Simulation summary

With hybrid DFT (HSE06), we obtain for Mg<sub>2</sub>GeSi<sub>2</sub>O<sub>8</sub>(001) (space group C2/m) (15.2 Å film) a CBM depth below vacuum of 3.52 eV.
With DFT (r2SCAN), we obtain for Ga<sub>5</sub>N<sub>2</sub>P<sub>3</sub>(100) (space group Imm2) (5.4 Å film) a CBM depth below vacuum of 4.40 eV.
Calculations on Zr<sub>3</sub>Al<sub>2</sub>O(001) (space group P4<sub>1</sub>32) (5.5 Å film) with DFT (LDA) yield a CBM depth below vacuum of 3.65 eV.
Calculations on ordered Mg<sub>0.2</sub>Cd<sub>0.8</sub>S(100) (space group I-4m2) (8.2 Å film) with DFT-PBEsol yield a CBM depth below vacuum of 4.20 eV.